Calculated properties

Formula, System, Theory, Remark, E_des(etch product) [eV]
AgCl(100) surface, "reaction Ag(OCH3)* → Ag vacancy + Ag(OCH3)(g) at a top Ag atom (originally bonded to 4 Cl), lateral cell area of 1.81 nm²", RPBE//r2SCAN+rVV10, "not checked against measurements; the whole slab distorted, so it may not be the real surface", 1.21
LaCl3(10-10) surface, "reaction La(C2H5)* + 2 Cl* → La vacancy + LaCl2(C2H5)(g) at a top La atom (originally bonded to 8 Cl), lateral cell area of 1.96 nm²", rev-vdW-DF2//r2SCAN+rVV10, not checked against measurements, 4.27